Q: What does SevenNet-l3i5 (machine-learned potential) give for Co substituting for Ni in tetragonal NiFe2Hf3 (space group P4/mmm) (1-in-4 replacement)?
A: The ΔE_sub is -0.07 eV.

Task: estimate the OFR2 result for As substituting for Se in orthorhombic W3TaS6Se2 (space group Pmm2) (1-in-4 replacement) (remark: doubtful: it includes the strain energy of another functional's geometry).
Answer: ΔE_sub 1.64 eV

Q: What does PET-OMat-S+D3(BJ) (machine-learned potential) give for Cd substituting for Sb (3-fold site) in stibnite antimony trisulfide (space group Pnma) (1-in-16 replacement)?
A: The ΔE_sub is -0.05 eV.

Task: estimate the mBEEF result for Ge substituting for Al in AlSb (space group F-43m) (1 in 27) (remark: doubtful: it includes the strain energy of another functional's geometry).
Answer: ΔE_sub 1.43 eV

Q: What does r²SCAN give for Sb substituting for Bi (next to 6 Cu) in trigonal Bi2Sn4Cu5Au (space group P3m1) (1-in-6 replacement)?
A: The ΔE_sub is -0.32 eV.

Q: What does r²SCAN give for Zr substituting for Sc in cubic Zn4ScCa (space group F-43m) (1-in-4 replacement)?
A: The ΔE_sub is 0.57 eV.

Q: What does GGA-PBEsol give for Ga substituting for Pb (6-fold site) in orthorhombic ordered PbS0.5Te0.5 (space group Pmc21) (1-in-16 replacement)?
A: The ΔE_sub is 0.38 eV.

Q: What does MACE-MPA-0 (machine-learned potential) give for Bi substituting for S in tetragonal CZTS (Cu2ZnSnS4) (space group I-4) (1-in-16 replacement)?
A: The ΔE_sub is 1.84 eV.

Task: estimate the r2SCAN+rVV10 result for Pt substituting for Ni in Rh7Ni2 (space group P-31m) (1 in 6).
Answer: ΔE_sub -0.33 eV

Task: estimate the MACE-MPA-0 (machine-learned potential) result for Nb substituting for V (6-fold site) in V7Ni6 (space group R-3m) (1 in 28).
Answer: ΔE_sub 0.29 eV

Task: estimate the GGA-PBEsol result for Sn substituting for In in tetragonal ordered In0.25Ga0.75 (space group P4mm) (1-in-8 replacement).
Answer: ΔE_sub -0.05 eV

Q: What does r²SCAN give for Fe substituting for Co (next to 2 Co, 4 Cr and 6 Hf) in HfCrCo (space group Amm2) (1 in 12)?
A: The ΔE_sub is 0.41 eV.